DFT results

formula; system; theory; remark; smallest-magnitude principal value of the ¹⁷O hyperfine tensor [MHz]; ¹⁷O principal hyperfine coupling constant (middle by magnitude) [MHz]; ¹⁷O principal hyperfine coupling constant (largest in magnitude) [MHz]; core-polarization contribution to the ¹⁷O isotropic hyperfine coupling constant [MHz]
monoclinic O2Zr; pair made of a H interstitial defect and a native O interstitial, charge 0, spin 1/2, about C1 symmetry, nucleus: O with 3 Zr at 2.04 to 2.13 Å, 2.38 Å from the atom with the most spin; HSE; this charge is never the stable one; -11.2; -11.6; -47.9; 10.1